Simulation summary

CaY2Ag2Au (I4mm) was studied in r²SCAN+D3(BJ)-ATM, where its formation energy per atom equals -0.5 eV per atom.
Ta₂Ag (#139) was studied in BEEF-vdW, where its formation energy per atom equals 0.2 eV per atom.
Within PET-OMAD-S (machine-learned potential), CaAsN (P21/m) is found to have a formation energy per atom of -0.7 eV per atom.
PoTeSe₄ (#5) was studied in optPBE-vdW, where its formation energy per atom equals 0.0 eV per atom.
Sn₅SSe₃Te (#160) was studied in r²SCAN, where its formation energy per atom equals -0.4 eV per atom.
Rb₂K₂Sr₃CaSb₄ (#42) was studied in PET-OMat-S (machine-learned potential), where its formation energy per atom equals -0.8 eV per atom.
Mg₂ScAu (#99) was studied in r²SCAN, where its formation energy per atom equals -0.4 eV per atom.
Mg3Zn2HgS6 (P3m1) was studied in PET-OMat-S (machine-learned potential), where its formation energy per atom equals -1.0 eV per atom.
Within r²SCAN, Ta3TiRh2 (P4mm) is found to have a formation energy per atom of -0.4 eV per atom.
Experimentally, Pd2Si (P-62m) has a formation enthalpy of -240.2 kJ/mol. palladium silicide (#189) was studied in SCAN+rVV10, where its formation energy per atom equals -0.8 eV per atom.
Within r²SCAN, La₄Au₂O (#139) is found to have a formation energy per atom of -1.4 eV per atom.
Mg₂SnSe₄ (#121) was studied in PET-OMat-S (machine-learned potential), where its formation energy per atom equals -0.8 eV per atom.
Ta₃CN₂ (#38) was studied in optB86b-vdW, where its formation energy per atom equals -1.0 eV per atom.
La3BiS3 (C2/m) was studied in HSE06, where its formation energy per atom equals -2.0 eV per atom.
Within LDA, Nb₆IrSn (#200) is found to have a formation energy per atom of -0.3 eV per atom.
Within rVV10, AgCu₂Sn₂ (#187) is found to have a formation energy per atom of 0.2 eV per atom.